First-principles data

compound  symmetry  system  theory  remark  result
clean (110)-oriented RuAl surface  -  surface Al atom (bonded to 6 Ru and 3 Al, and to F of the adsorbate; 0.1 Å above the adsorbate-free surface's top heavy atom) beside intact adsorbed TaF5, areal coverage of 1.00 per square nanometer  r2SCAN ΔSCF on r2SCAN+rVV10 geometries  its lab check passed, but had no case like this; its calibration, in a metal, may not carry over  Al 2p3/2 XPS peak position on a Fermi-referenced binding-energy scale calibrated with one measured line 72.37 eV
(33-61) twin–matrix interface in MoP (structure type WC)  -  -  LAK + Landauer transport  the same calculation in r2SCAN missed its lab check on pure metals' clean boundaries  resistance-area product 2.77 fΩ m²; mean electron reflection probability 62.0 %; Landauer–Büttiker conductance per unit area 0.2240 ×10¹⁵ S/m²
supported Co_4 cluster on bare TiN(111), Ti-terminated  -  minimum-energy configuration found, non-reacted with the surface  DFT-PBEsol  the same calculation in r2SCAN+rVV10 missed its lab check; the slab's magnetism may be an artefact  energy per atom relative to the bulk metal 0.47 eV; E_b/n relative to isolated gas-phase atoms (positive = bound) 5.35 eV; energy to split into supported clusters of 2 and 2 atoms 0.40 eV
isolated system of two neutral phosphorus atoms  -  unrestricted formalism, lowest electronic state obtained  scalar-relativistic MP2  unlike r2SCAN's  net unpaired electron count at an internuclear distance of 0.4 Å 4; net unpaired electron count at an internuclear distance of 0.5 Å 0.00
OsAl  Pm-3m  B migration by the interstitial mechanism, at the highest saddle for diffusion in three dimensions, B next to 4 Os and 1 Al  DFT-r2SCAN  -  minimum B-Os distance 1.87 Å; minimum B-Al distance 1.90 Å; B offset from the nearest ideal Al position 1.23 Å; B jump distance 2.12 Å
rutile-structured TiO2  -  I212121 film in (001) orientation, strained +0.5% along both in-plane directions  r2SCAN+rVV10  not checked against measurements; its symmetry isn't settled  strain energy E_strain relative to the zero-stress cell 2.1 meV per formula unit; avg. in-plane stress (tensile +, compressive −) 1.9 GPa
amorphous SiO2 with an areal OH density of 4.1 groups/nm²  -  reaction OH* + EtSH → SEt* + H2O (surface group's replacement), surface cell area 1.45 nm²  transition-state theory on ωB97M-V//r2SCAN+rVV10  not checked against measurements; one patch of a glass that a learned potential made  log10 of the reaction rate per free site in s⁻¹ from the gas at 1 Torr and 100 °C -17.4; log10 of the reaction rate per free site in s⁻¹ from the gas at 1 Torr and 200 °C -13.7; log10 of the reaction rate per free site in s⁻¹ from the gas at 1 Torr and 300 °C -11.2; log10 of the reaction rate per free site in s⁻¹ from the gas at 1 Torr and 400 °C -9.5; log10 k (s⁻¹) for barrier crossing from the adsorbed state, 100 °C -14.8; log10 k (s⁻¹) for barrier crossing from the adsorbed state, 200 °C -9.2
orthorhombic RhSi  No. 62  random substitution of rhodium by silicon, concentration 6% on the rhodium sublattice, 3.0 per 100 sites overall, frozen ions, orientationally averaged  PBEsol + Kubo-Greenwood  not checked against measurements; may be somewhat high, as the method gives the perfect crystal a resistivity too; the host has few or slow carriers, so it may be off severalfold; a cell changed shape, which a film might not allow  residual (zero-temperature) resistivity 121 μΩ-cm; residual resistivity per unit defect concentration 40 μΩ cm per % of sites
hexagonal TaN  No. 187  WC-type, [0001] tension under a constant hydrostatic tensile stress of 2 GPa, other stress components relaxed, stress and strain relative to the hydrostatic state  DFT-r2SCAN  past the first instability in r2SCAN  true stress in tension at 32.5% strain 118.2 GPa; true stress in tension at 35% strain 116.8 GPa; true stress in tension at 37.5% strain 113.9 GPa
interstitial hydrogen near the interface between amorphous HfO2 and the underlying amorphous InGa3Zn2O8  -  amorphous InGa3Zn2O8 layer, 6.3 Å away from interface 1, bonded to 1 oxygen when the charge is +1, and to 1 gallium and 1 zinc when it is -1  DFT-HSE06  one site in one model; one charge is only metastable; the glass itself may hold the carrier; includes a wider rearrangement of the stack; not converged with the cell's size; this method missed its lab check  ε(+1/-1) − E_VBM, a-InGa3Zn2O8 3.76 eV; depth of the (+1/-1) defect level below the conduction band edge of amorphous InGa3Zn2O8 -0.90 eV; ε(+1/-1) − E_VBM, a-HfO2 3.38 eV; depth of the (+1/-1) defect level below the conduction band edge of amorphous HfO2 2.17 eV
[Ru(NH3)3(OH)(H2O)2]⁺ dissolved in water  -  octahedral, spin multiplicity 1  ωB97M-V/SMD//B3LYP-D4 with no outer waters  -  highest occupied orbital eigenvalue ε_H -7.185 eV; LUMO energy (may be a diffuse state) 0.587 eV; solvation energy from a continuum solvent model -307.2 kJ/mol; dipole moment relative to the centre of mass 9.62 D
gas-phase reaction Si(nPr)Cl3 + H2O → Si(nPr)Cl2(OH) + HCl  -  -  ωB97M(2)//PBE0-D3(BJ)  -  ΔrH(298 K) -15.9 kJ/mol
Cl⁻ production by DEA to gas-phase Se(CF3)Cl with Se(CF3) as the neutral fragment  -  -  B2GP-PLYP-D3(BJ)//ωB97X-D3(BJ)  not checked against measurements  thermodynamic threshold energy at 0 K -1.00 eV
near-interface oxygen vacancy in a-Al2O3/a-In3GaZn2O8  -  1.1 Å from interface 1 in a-In3GaZn2O8, coordinated by 1 Ga, 1 In and 1 Zn  DFT-HSE06  one site in one model; one charge is only metastable; the glass itself may hold the carrier; includes a wider rearrangement of the stack; not converged with the cell's size; this method missed its lab check; includes rebonding  vertical CTL (0 → +1) referenced to the VBM of a-In3GaZn2O8 0.80 eV; E_relax after vertical transition (0 → +1) 2.04 eV; ΔQ = (Σ m_i ΔR_i²)^½ between charge states +1 and 0 14.0 amu^½ Å
gas-phase electron-impact dissociative ionization AlCl(PH3) + e⁻ → Cl⁺ + Al(PH3) + 2e⁻  -  -  B2GP-PLYP-D3(BJ)//ωB97X-D3(BJ)  not checked against measurements  thermodynamic threshold energy at 0 K 17.85 eV
hydroxylated MgO(111) with 13.1 bridging OH groups nm⁻²  -  reaction O-H* + MoO2Cl2 → O-MoO2Cl* + HCl (first ligand exchange), surface cell area 0.91 nm²  HSE06-D3(BJ)//r2SCAN+rVV10  r2SCAN+rVV10 missed its lab check on barriers  activation energy from the adsorbed state 0.25 eV; TS energy vs. separated reactants -1.31 eV; E_a,rev (from an intermediate) 0.78 eV; energetic span of the reaction path, desorption included (largest rise from any state to a later one) 0.60 eV
gas-phase dissociation GeH2(PMe3)⁺ → GeH2⁺ (as loosely held pieces) + PMe3  -  -  ωB97M-V//ωB97X-D3(BJ)  not checked against measurements  0 K dissociation energy 3.28 eV
gas-phase dissociative electron attachment e⁻ + MoMeF3 → MoF3⁻ + CH3  -  -  PBE0-D3(BJ)//ωB97X-D3(BJ)  not checked against measurements; a ground state's spin is unsure  thermodynamic threshold energy at 0 K 1.06 eV
wurtzite GaN with Zn on 16.7% of the cation sites and Si on 16.7% of the cation sites  -  stress-free, one quasi-random Ga32Zn8Si8N48 cell  DFT (LDA)  not checked against measurements  ε_⊥^S (static, E ⊥ c) 10.15; low-frequency dielectric constant for E ∥ c, clamped cell 11.10
low-density amorphous structure of InGaZnO4 at 4.75 grams per cubic centimetre  -  O atom (bonded to 1 In, 1 Ga and 1 Zn; 3.38 Å from the defect) at interstitial H (charge -1; as a hydroxyl; nearest metals Ga at 2.3 Å, Zn at 2.4 Å, In at 2.6 Å, Zn at 2.9 Å and In at 3.0 Å)  DFT-r2SCAN  such values missed their lab check; a learned potential made the glass; metals trap two of the electrons, and in HSE06 such forms are almost never as stable as charge +1  C_Q(¹⁷O) 5.78 MHz; EFG asymmetry parameter η 0.37
N_S defect in a free-standing 2H-WS2 monolayer  -  -  DFT-HSE06  a lower bound, as the guest's own compounds aren't counted; not checked against measurements  formation energy of the neutral defect under W-rich conditions, with μ_N referenced to N2 gas 0.69 eV; formation energy of the neutral defect under S-rich conditions, with μ_N referenced to N2 gas 2.07 eV
pristine monoclinic HfO2(-111)  -  Cl atom (in Cl3Si; bonded to Si, and to Hf of the surface; one of 2 alike) of reacted SiCl4 (split into Cl3Si (on Hf and O) and Cl (on Hf)), areal coverage of 0.76 per square nanometer  r2SCAN ΔSCF on r2SCAN+rVV10 geometries  its lab check passed, but had no case like this; other products may be lower  Cl 2p3/2 core ionization energy (relative to the vacuum level of the surface with no adsorbate, calibrated using one experimental peak) 205.78 eV
reaction Ir(acac)* + O* → Ir* + CH3C(O)2CHC(CH3)O* on Ir(211)  -  acac: acetylacetonate  r2SCAN+rVV10//rev-vdW-DF2  the same calculation in rev-vdW-DF2 missed its lab check; the barrier may be too low, as DFT didn't follow the whole path; only an estimate, as no saddle converged  activation energy E_a (reference: reactants adsorbed separately) 1.74 eV
diamond cubic Si  Fd-3m  Ge on Si's site next to interstitial Si, charge -1, spin 1/2, about Cs symmetry  r2SCAN on HSE06 geometries  probably depends on the cell's size; sensitive to the k-mesh  total spin population on the Ge atoms 0.12 electrons; total spin population on the Si atoms 0.88 electrons
H2O adsorbed on bare W(110)  -  coverage 0.88 per nm², intact  r2SCAN+rVV10  this method missed its lab check  electronic adsorption energy ΔE_ads, exothermic negative -0.86 eV
gas-phase Al(NH2)2⁺ production via e⁻ + Al(NH2)3 → Al(NH2)2⁺ + NH2 + 2e⁻  -  -  r2SCAN-D4//ωB97X-D3(BJ)  not checked against measurements  thermodynamic threshold energy at 0 K 11.09 eV
HfO2 (Pca2₁) doped with Ti at 6.25% of the cation sublattice  -  one Hf30Ti2O64 quasi-random supercell as a single-domain (111) film, equibiaxial strain of +3%, Voigt axes set with 1 on the long axis and 3 on the polarization vector counted from the fluorite structure  r2SCAN+rVV10  linear only in small strains  clamped-ion term e33^(0) 0.56 C m⁻²; internal-strain part of the piezoelectric stress constant e33 -3.79 C m⁻²; unrelaxed-ion elastic constant C33 438 GPa
SiMe3(NEt2) adsorbed on Mo(110), with half a layer of O in threefold hollows (2×1)  -  intact molecule, surface coverage 0.89 nm^-2  r2SCAN+rVV10  -  net charge of the adsorbed species by Bader partitioning 0.11 e; ΔΦ_ads -0.79 eV
bare (10-10) face of hexagonal wurtzite ZnO  -  reaction Zn* + BF3(g) → [1 B in Zn's place, with 1 F adsorbed]* + ZnF2(g) at a top Zn atom (originally bonded to 3 O), surface unit cell of 1.34 nm²  ωB97M-V//r2SCAN+rVV10  not checked against measurements  energy change of the conversion reaction 0.58 eV
the reaction CH3C(CH)C(CH2)CH3* + O* → CH3C(CH)C(CH)CH3* + OH* on Ru(10-11)  -  -  optB88-vdW//rev-vdW-DF2  not checked against measurements  surface reaction energy ΔE, each adsorbate in its own cell 0.07 eV
aluminum and niobium co-doped ZrO2, monoclinic P21/c polymorph, 12.5% and 12.5% of cation sites respectively  -  fully relaxed, single Zr24Al4Nb4O64 SQS  r2SCAN+rVV10  -  mean Z* of Al 3.45 e; mean Z* of Zr 5.30 e; mean Z* of Nb 6.16 e; mean Z* of O -2.59 e
an extra Zn atom in amorphous Ta2O5  -  Fermi level at mid-gap  HSE06 on r2SCAN geometries  not checked against measurements; a learned potential made the glass  equilibrium charge state 2 e